## SbP2O7 (Pna2_1, #33)
r2SCAN with spin–orbit coupling results
valence spin splitting: 0.00 meV
conduction spin splitting: 0.00 meV

## VCrCoIr (Pmmm, #47)
r²SCAN results
electrons per atom (filled shells, V 3d): 3.9
band centre from the Fermi level (filled shells, V 3d): -2.59 eV
electrons per atom (filled shells, Cr 3d): 5.1
band centre from the Fermi level (filled shells, Cr 3d): -2.24 eV
electrons per atom (filled shells, Co 3d): 7.7
band centre from the Fermi level (filled shells, Co 3d): -2.54 eV

## Y3PdAg2In3 (P-62m)
r²SCAN results
interband ε2 (0.5 eV): 25
interband ε2 (0.75 eV): 43
interband ε2 (1 eV): 28
interband ε2 (1.25 eV): 20
interband ε2 (1.5 eV): 23
interband ε2 (2 eV): 15

## CaCu2Sb2 (I4/mmm, #139)
r²SCAN results
wavelength (dip in reflectance): 720 nm
reflectance (dip in reflectance): 42 %

## Ba6PtAu5 (Cmmm, #65)
r²SCAN results
states at Fermi level with spin-orbit coupling: 0.73 per eV per atom

## K3Tl3SnO8 (R-3m, #166)
r²SCAN results
calculated band gap: 1.45 eV

## PdCu6Ag (P4/mmm, #123)
r²SCAN results
interband ε2 (0.5 eV): 68
interband ε2 (0.75 eV): 91
interband ε2 (1 eV): 28
interband ε2 (1.25 eV): 14
interband ε2 (1.5 eV): 13
interband ε2 (2 eV): 11

## LiGa4I5 (I4, #79)
r2SCAN+rVV10 results
mean electron effective mass: 0.34 electron masses

## Mo5O14 (P-1)
r2SCAN+U results
electron density of states mass: 3.5 m_e
effective density of conduction states at 300 K: 1.7e+20 per cm³
distance to the next conduction band of its spin: 0.00 eV
hole mass: 1.2 m_e
hole density of states mass: 2.9 m_e
effective density of valence states at 300 K: 1.2e+20 per cm³

## Ni2HfGa (P6_3/mmc, #194)
r²SCAN results
elastic constant (C11): 295 GPa
elastic constant (C12): 130 GPa
elastic constant (C13): 110 GPa
elastic constant (C33): 280 GPa
elastic constant (C44): 67.8 GPa

## γ′-Ni3Ga
r²SCAN results
mean Bader basin volume (Ni): 11.1 Å³
mean Bader basin volume (Ga): 10.9 Å³

## Zr2NiAl8 (P4/mmm, #123)
r²SCAN results
electrons per atom (filled shells, Zr 4d): 3.5
band centre from the Fermi level (filled shells, Zr 4d): -2.79 eV
electrons per atom (filled shells, Ni 3d): 8.9
band centre from the Fermi level (filled shells, Ni 3d): -3.08 eV
electrons per atom (filled shells, Al 3p): 2.1
band centre from the Fermi level (filled shells, Al 3p): -4.04 eV